Simulation summary

PbS2Zn [R-3m] / AM05 (remark: doubtful: the gap is so narrow that the bands may be crossed or inverted) / calculated bandgap: 0.10 eV
NiPd [P-6m2] / DFT-PBEsol / average volume per atom: 12.8 Å^3/atom
SiC2 [P-3m1], -1% biaxial strain in the (0001) plane / Tersoff (force field) (remark: without LO-TO splitting) / ω_max(Γ): 1338 cm^-1
Al5Nb [P6_322] / DFT-r2SCAN / average volume per atom: 16.0 Å^3/atom
Fe2Ni2N [Cmmm] / DFT-PBE / mean density of states in a window of roughly ±0.2 eV centred on EF: 1.031 states/eV per atom / spin polarisation of the electronic states near the Fermi level: -42.83 % / maximum atom-resolved spin moment: 2.179 μB
AlB2P3 [Cmcm] / DFT (LDA) / calculated minimum direct band gap: 0.686 eV
O9Pb3Ti2Zr [Pm], +3% [100]/[010] shear strain / MACE-MPA-0 (machine-learned potential) / strain energy per atom: 2.089 meV/atom / shear stress: 1.505 GPa
VSeTe, sheet, on the lattice of MoSeTe / DFT-PBE (remark: doubtful) / E_vac − E_VBM: 4.86 eV
titanium nitride (TiN), uniaxial strain ε = -0.75% along [110] / PET-OMAD-S (machine-learned potential) / lowest Γ-point phonon frequency excluding acoustic modes (imaginary reported as negative): 532.8 cm^-1
ordered Hf0.5Zr0.25Ti0.25O2 [Pmm2] / SevenNet-0 (machine-learned potential) / E_form: -3.31 eV atom⁻¹
Ga2Pd3Sb2 [C2/m], with the lattice vectors of Ni3Ga2Sb2 / DFT-PBE / mean density of states in a window of roughly ±0.2 eV centred on EF: 0.298 states/eV per atom
InN5Sc3Y [R3m] / SevenNet-0 (machine-learned potential) (remark: without LO-TO splitting) / ω_max(Γ): 604 cm^-1